{"formula": "cubic CdAg3", "sg": "Pm-3m, No. 221", "xc": "MACE-MPA-0 (machine-learned potential)", "atomic volume [Å³/atom]": 18.7}
{"formula": "monoclinic NiPd2Sn4", "sg": "Cm, No. 8", "case": "-4.5% biaxial strain in the (010) plane", "xc": "r2SCAN", "calculated band gap [eV]": 0.00}
{"formula": "monoclinic VSn2S4Se2", "sg": "C2/m, No. 12", "case": "on the lattice of TaSn2S4Se2", "xc": "HSE06", "net magnetic moment μ [μB per atom]": 0.11}
{"formula": "CrB-type scandium monosilicide", "case": "+2% biaxial strain in the (100) plane", "xc": "mBEEF", "atomic volume [Å³/atom]": 18.5}
{"formula": "monoclinic Pb5Sn2S7", "sg": "C2/m, No. 12", "case": "at 2 GPa", "xc": "r2SCAN", "median of the energy distribution of optical transitions [eV]": 2.734}
{"formula": "orthorhombic CuPt2AgAl4", "sg": "Cmmm, No. 65", "xc": "LAK", "remark": "doubtful: it includes the strain energy of another functional's geometry", "formation energy [eV/atom]": -0.49}
{"formula": "NbOBr3", "sg": "Aem2", "xc": "MS1", "electron band mass [m_e]": 2.65}
{"formula": "tetragonal AgAlGeS4", "sg": "I-4, No. 82", "case": "+1% uniaxial strain along [001]", "xc": "PET-OMAD-S+D3(BJ) (machine-learned potential)", "atomic volume [Å³/atom]": 20.8}
{"formula": "tetragonal Ga3PAs2", "sg": "I-4m2, No. 119", "xc": "GFN1-xTB (tight binding)", "atomic volume [Å³/atom]": 23.5}
{"formula": "trigonal ZrTiSnS6", "sg": "P3m1, No. 156", "xc": "rev-vdW-DF2", "atomic volume [Å³/atom]": 21.5}
{"formula": "monoclinic ZrTiN2", "sg": "C2, No. 5", "xc": "LDA", "density of electronic states g(E) within roughly 0.4 eV on either side of the Fermi level [states/eV per atom]": 0.408}
{"formula": "orthorhombic Sn2Si4C3Ge3", "sg": "Pmm2, No. 25", "case": "-1% biaxial strain in the (010) plane", "xc": "AM05", "density of electronic states g(E) within roughly 0.4 eV on either side of the Fermi level [states/eV per atom]": 0.063}
{"formula": "CrB-type molybdenum monoboride", "case": "+0.8% uniaxial strain along [010]", "xc": "r2SCAN", "remark": "doubtful: the k-mesh, or the interpolation on it, may be too coarse", "density of electronic states g(E) within roughly 0.2 eV on either side of the Fermi level [states/eV per atom]": 0.438, "Fermi-surface average of vF [10⁵ m/s]": 5.921}
{"formula": "trigonal SiP2O6F2", "sg": "P-3, No. 147", "case": "+1.5% biaxial strain in the (0001) plane, other dimensions held", "xc": "HLE16", "electron band mass [m_e]": 0.91}
{"formula": "orthorhombic Cu3MnSe2S2", "sg": "Cmm2, No. 35", "xc": "PET-OMat-S (machine-learned potential)", "GH [GPa]": 15.10, "E_VRH [GPa]": 38.94, "Poisson's ratio (Hill)": 0.289, "longitudinal wave speed cL in a polycrystal [km/s]": 3.337, "polycrystalline shear wave velocity [km/s]": 1.817, "ΘD (elastic) [K]": 217.9}
{"formula": "tetragonal Ta2PdSb3", "sg": "P-4m2, No. 115", "xc": "TPSS", "density of electronic states g(E) within roughly 0.2 eV on either side of the Fermi level [states/eV per atom]": 0.666}
{"formula": "MgHf2C", "sg": "R3m", "case": "on the lattice of MgTi2C", "xc": "PBEsol+SOC", "density of electronic states g(E) within roughly 0.2 eV on either side of the Fermi level [states/eV per atom]": 0.664}
{"formula": "orthorhombic Cr2Se2ClI", "sg": "Pmm2, No. 25", "case": "+1% biaxial strain in the (001) plane", "xc": "MVS", "net magnetic moment μ [μB per atom]": 1.00}
{"formula": "WIr2Co", "sg": "Ama2", "xc": "WC", "net magnetic moment μ [μB per atom]": 0.10}
{"formula": "monoclinic AlBNP", "sg": "C2/m, No. 12", "case": "on the lattice of GaBNP", "xc": "rev-vdW-DF2", "calculated band gap [eV]": 1.34}
{"formula": "FePdMg2N", "sg": "P4/mmm", "xc": "RPA@PBEsol", "remark": "doubtful: it includes the strain energy of another functional's geometry", "formation energy [eV/atom]": -0.37}
{"formula": "tetragonal Ca2Au5Al2", "sg": "P4/mmm, No. 123", "case": "-1% biaxial strain in the (100) plane", "xc": "SG4", "atomic volume [Å³/atom]": 19.6}
{"formula": "rhombohedral LaNi2TaO6", "sg": "R3, No. 146", "xc": "CHGNet 0.3.0 (machine-learned potential)", "remark": "without LO-TO splitting", "ω_max(Γ) [1/cm]": 654}
{"formula": "hexagonal Zr5Ge3", "sg": "P6_3/mcm, No. 193", "case": "at 6 GPa", "xc": "mBEEF", "density of electronic states g(E) within roughly 0.4 eV on either side of the Fermi level [states/eV per atom]": 0.468}